DFT results

Task: estimate the DFT-HSE06 result for Cl on O's site next to Mg on Zr's site in monoclinic ZrO2 (P21/c) (charge -2, spin 1/2, on the O site with 3 Zr at a mean 2.09 Å, about C1 symmetry, nucleus: Zr with 7 O at 2.04 to 2.30 Å, 5.63 Å from the atom with the most spin) (remark: hardly checked against measurements for such a metal; much of the isotropic part may be the PAW potential's error; the isotropic part is numerically unsure by about 3 MHz; the orbital term is left out, and may be large; the isotropic part lacks core polarization).
Answer: ⁹¹Zr isotropic hyperfine coupling constant -6.29 MHz